gaseous CoF(NH2), name: amidofluorocobalt | ωB97M-V without VV10//ωB97X-D3(BJ) | magnitude of the dipole moment: 3.00 D
gaseous SiH2N(CH3)2 | ωB97X-D3(BJ) | permanent electric dipole moment (μ): 1.64 D